Simulation summary

Crystal & Symmetry & Case & Theory & Remark & Q (V_Al mechanism, equilibrium, Rh-rich, from the most stable site) [eV] & Al-rich equilibrium activation enthalpy of diffusion via V_Al, with its most stable site as the zero of energy [eV] \\
\hline
RhAl & Pm-3m & dissolved Os, rich limits set by the pure elements or spontaneous vacancies, ignoring other compounds & PBEsol on r2SCAN geometries & the same calculation in r2SCAN missed its lab check; this route is in doubt & 3.29 & 9.10 \\